{"compound": "amorphous In-Zn oxide (In:Zn = 1:2)", "system": "O atom (bonded to 3 In and 1 Zn at 1.99 to 2.27 Å), defect-free, quenched sample 2", "method": "HSE06 on r2SCAN geometries", "remark": "such values missed their lab check; a learned potential made the glass; the sign means little, as η is near 1", "quadrupole coupling C_Q of ¹⁷O [MHz]": -1.86}
{"compound": "amorphous In-Ga oxide (In:Ga = 1:2)", "system": "O atom (neighbours Ga at 1.96 Å (which has 5 O), In at 2.11 Å (6 O), In at 2.11 Å (6 O); 3.52 Å from the defect) at an O vacancy holding one H (charge -1; as H on metal; the missing O was bonded to 2 In and 1 Ga; nearest metals Ga at 1.5 Å, In at 2.0 Å, In at 2.4 Å, Ga at 3.0 Å and Ga at 3.4 Å)", "method": "r²SCAN", "remark": "such values missed their lab check; a learned potential made the glass; metals trap two of the electrons, and in HSE06 such forms are almost never as stable as charge +1", "quadrupole coupling C_Q of ¹⁷O [MHz]": 4.66, "field-gradient asymmetry η": 0.39}